Calculated properties

Calculations on an H atom (neighbours Zn at 1.65 Å (which has 4 O), Zn at 1.67 Å (3 O); nearest O at 2.67 and 2.73 Å) at an O vacancy holding one H (charge -1; as H on metal; the missing O was bonded to 4 Zn; nearest metals Zn at 1.7 Å, Zn at 1.8 Å, Zn at 2.3 Å, Zn at 3.2 Å and Zn at 3.4 Å) in amorphous oxide of In and Zn in the atomic ratio 1:2 with LAK on r2SCAN geometries (remark: such values missed their lab check, which had only other elements; a learned potential made the glass; it may ionize in a larger cell; metals trap two of the electrons, and in HSE06 such forms are almost never as stable as charge +1; includes a lasting rearrangement of the glass) yield a quadrupole coupling C_Q of ²H of 0.086 MHz and a field-gradient asymmetry η of 0.08. With r2SCAN ΔSCF on r2SCAN+rVV10 geometries, we obtain for an O atom (bonded to Mo) of intact adsorbed MoOCl4 on bare Ge(100), with buckled dimers (p(2×2)) (coverage 0.78 per nm²) (remark: not checked against measurements; at best metastable, as a reacted form is lower) an initial-state part of the O 1s shift (relative to O bonded to Mo in gaseous MoOCl4) of -0.89 eV. With DFT (PBEsol), we obtain for the band of the C-C stretch of CH3 bonded to C (mixed with the rock of CH3 bonded to C; the highest in wavenumber of 3 such; one mode per cell) at the reacting site after the step Si-H* + Hf(NEtMe)4 → Si-Hf(NEtMe)3* + HNEtMe on H-terminated Si(100)-(2×1) (one H per dimer atom) (1.2 nm² cell) (remark: not checked against measurements; the product may have lower forms) an infrared intensity (per cell, field normal to the surface) of 1.1 km/mol. With r2SCAN+rVV10//rev-vdW-DF2, we obtain for atomic F adsorbate on Al-terminated Al$_{3}$Ta(110) with a preadsorbed F density of 8.6 per nm² (1.4 nm² cell) (remark: the same calculation in rev-vdW-DF2 missed its lab check on clean surfaces; the surface itself rearranges) an adsorption energy (negative if bound) of -5.56 eV and a change in adsorption energy from the clean surface (positive if weaker) of -0.14 eV. With PBEsol at r2SCAN's lattice, we obtain for a pair made of magnesium replacing gallium and nitrogen replacing arsenic (MgGa–NAs) in zincblende AsGa in F-43m (charge -1, C3v symmetry, local vibrational mode: the 3rd highest of 3) a harmonic wavenumber (64-site cell, one k-point) of 307 cm-1. With transition-state theory on r2SCAN+rVV10, we obtain for the reaction Zn-O + NH3 → Zn-NH2 + H-O of one molecule with one Zn-O bond in a-InGaZnO$_{4}$ (at one 1.95 Å bond picked for a low transition state and for a low product, with the attacked Zn bonded to 4 O, and the leaving O to 2 Zn, 1 Ga and 1 In at angles of 90°, 104° and 157° to the bond) (remark: not checked against measurements; a learned potential made the glass; other bonds change too; the search is unsure in glasses with a metal; rough, as the saddle's unstable mode wasn't resolved; the attacked bond doesn't fully break; a higher saddle may lie on the way; no tunnelling or back reaction) a log10 of the rate per bond in s⁻¹ (in equilibrium with the gas at 1 bar, 400 °C) of 4.2 and a log10 of the rate per bond in s⁻¹ (in equilibrium with the gas at 1 bar, 900 °C) of 4.6. Calculations on the reaction O(surface) + 2 HF(g) → 2 F(surface) + H2O(g) on reconstructed fluorinated beta-Ga$_{2}$O$_{3}$(010) bearing terminal and bridging F, with 2.2 O/nm² each substituted by 2 F (1.37 nm² cell) with rev-vdW-DF2//r2SCAN+rVV10 (remark: not checked against measurements; a rebuilt layer, which a real surface needn't reach) yield a mean reaction energy (from zero up to this coverage) of -0.82 eV. With hybrid DFT (HSE06), we obtain for chromium in an interstitial position ($\mathrm{Cr_{i}}$) in tetragonal ordered In$_{0.5}$Al$_{0.5}$P in P-4m2 (remark: a lower state may be missing; a less sure level; less sure for a partly filled d or f shell; a charge may not be stable; this method missed its lab check) a transition level above valence band (+2/+1) of 0.19 eV and a transition level below conduction band (+2/+1) of 2.07 eV.